Computed values

When gaseous TaF4(NHMe) (name: tetrafluoro(methylamido)tantalum) is calculated with ωB97M-V//ωB97X-D3(BJ), the N 2p share of the orbital emptied by vertical ionization is 69 %, the H 1s share of the orbital emptied by vertical ionization is 11 %, the Ta 5d share of the orbital emptied by vertical ionization is 9 %, the F 2p share of the orbital emptied by vertical ionization is 5 %, the C 2p share of the orbital emptied by vertical ionization is 5 % and the root-mean-square radius of the orbital emptied by vertical ionization is 1.5 Å. When gaseous Co(NMe2)2 (name: bis(dimethylamido)cobalt) is calculated with ωB97M-V//ωB97X-D3(BJ) (remark: spin-contaminated), the N 2p share of the orbital emptied by vertical ionization is 72 %, the H 1s share of the orbital emptied by vertical ionization is 16 %, the Co 3d share of the orbital emptied by vertical ionization is 10 % and the root-mean-square radius of the orbital emptied by vertical ionization is 1.6 Å. We ran ωB97M-V//ωB97X-D3(BJ) on gaseous AsH2(NMe2) (name: (dimethylamino)arsine) and found that its N 2p share of the orbital emptied by vertical ionization is 69 %, its H 1s share of the orbital emptied by vertical ionization is 23 % and its root-mean-square radius of the orbital emptied by vertical ionization is 1.5 Å. When gaseous HfCl2(NMe2)2 (name: dichlorobis(dimethylamido)hafnium) is calculated with ωB97M-V//ωB97X-D3(BJ), the N 2p share of the orbital emptied by vertical ionization is 65 %, the H 1s share of the orbital emptied by vertical ionization is 17 %, the Hf 5d share of the orbital emptied by vertical ionization is 8 %, the Cl 3p share of the orbital emptied by vertical ionization is 5 % and the root-mean-square radius of the orbital emptied by vertical ionization is 1.7 Å. We ran ωB97M-V//ωB97X-D3(BJ) on gaseous BH2(NEt2) (name: (diethylamino)borane) and found that its N 2p share of the orbital emptied by vertical ionization is 59 %, its C 2p share of the orbital emptied by vertical ionization is 16 %, its B 2p share of the orbital emptied by vertical ionization is 15 %, its H 1s share of the orbital emptied by vertical ionization is 8 % and its root-mean-square radius of the orbital emptied by vertical ionization is 1.6 Å. When gaseous Al(NMe2)3 (name: tris(dimethylamido)aluminium) is calculated with ωB97M-V//ωB97X-D3(BJ), the N 2p share of the orbital emptied by vertical ionization is 76 %, the H 1s share of the orbital emptied by vertical ionization is 18 % and the root-mean-square radius of the orbital emptied by vertical ionization is 2.0 Å. When gaseous TiF4(NMe3) (name: tetrafluoro(trimethylamine)titanium) is calculated with ωB97M-V//ωB97X-D3(BJ), the N 2p share of the orbital emptied by vertical ionization is 55 %, the H 1s share of the orbital emptied by vertical ionization is 20 %, the C 2p share of the orbital emptied by vertical ionization is 10 %, the F 2p share of the orbital emptied by vertical ionization is 6 % and the root-mean-square radius of the orbital emptied by vertical ionization is 1.7 Å. When gaseous Ti(NH2)3(NMe2) (name: triamido(dimethylamido)titanium) is calculated with ωB97M-V//ωB97X-D3(BJ), the N 2p share of the orbital emptied by vertical ionization is 67 %, the H 1s share of the orbital emptied by vertical ionization is 17 %, the Ti 3d share of the orbital emptied by vertical ionization is 11 % and the root-mean-square radius of the orbital emptied by vertical ionization is 1.5 Å.